Computed values

| Crystal | Space group | Method | Result |
|---|---|---|---|
| LaLuO3 | Pnma | HSE06 hybrid DFT | electronic contribution to the dielectric constant 4.06; min ω_opt(Γ) 75 cm^-1; highest zone-centre phonon wavenumber with the longitudinal-optical (LO) correction 632 cm^-1 |
| trigonal BiGaTeO₆ | No. 149 | r2SCAN meta-GGA | electronic contribution to the dielectric constant 4.64; min ω_opt(Γ) 102 cm^-1; highest zone-centre phonon wavenumber with the longitudinal-optical (LO) correction 731 cm^-1 |
| Ga2SnO4 | Ama2 | r2SCAN meta-GGA | electronic contribution to the dielectric constant 3.93; min ω_opt(Γ) 47 cm^-1; highest zone-centre phonon wavenumber with the longitudinal-optical (LO) correction 825 cm^-1 |
| LaNbO4 | I41/a | r2SCAN meta-GGA | electronic contribution to the dielectric constant 4.33; min ω_opt(Γ) 88 cm^-1; highest zone-centre phonon wavenumber with the longitudinal-optical (LO) correction 822 cm^-1 |
| CaNiTeO6 | P312 | r2SCAN+U | electronic contribution to the dielectric constant 4.91; min ω_opt(Γ) 186 cm^-1; highest zone-centre phonon wavenumber with the longitudinal-optical (LO) correction 724 cm^-1 |
| monoclinic Ga₂Si₂O₇ | No. 14 | r2SCAN meta-GGA | electronic contribution to the dielectric constant 3.04; min ω_opt(Γ) 101 cm^-1; highest zone-centre phonon wavenumber with the longitudinal-optical (LO) correction 1235 cm^-1 |
| fergusonite yttrium orthotantalate | No. 15 | r2SCAN meta-GGA | electronic contribution to the dielectric constant 4.30; min ω_opt(Γ) 116 cm^-1; highest zone-centre phonon wavenumber with the longitudinal-optical (LO) correction 829 cm^-1 |
| pyrophyllite dehydroxylate (Al₂Si₄O₁₁) | - | r2SCAN meta-GGA | electronic contribution to the dielectric constant 2.37 |
| trigonal SrZrTeO₆ | No. 149 | r2SCAN meta-GGA | electronic contribution to the dielectric constant 3.41; min ω_opt(Γ) 91 cm^-1; highest zone-centre phonon wavenumber with the longitudinal-optical (LO) correction 719 cm^-1 |
| orthorhombic ZnMoTeO₆ | No. 18 | r2SCAN meta-GGA | electronic contribution to the dielectric constant 4.51 |
| cubic ordered BaHf₀.₅Ti₀.₅O₃ | No. 225 | r2SCAN meta-GGA | electronic contribution to the dielectric constant 5.04; min ω_opt(Γ) 123 cm^-1; highest zone-centre phonon wavenumber with the longitudinal-optical (LO) correction 786 cm^-1 |
| trigonal BaNiTeO₆ | No. 149 | r2SCAN+U | electronic contribution to the dielectric constant 4.67; min ω_opt(Γ) 93 cm^-1; highest zone-centre phonon wavenumber with the longitudinal-optical (LO) correction 705 cm^-1 |
| La3InO6 | Cmc21 | r2SCAN meta-GGA | electronic contribution to the dielectric constant 4.21; min ω_opt(Γ) 57 cm^-1; highest zone-centre phonon wavenumber with the longitudinal-optical (LO) correction 610 cm^-1 |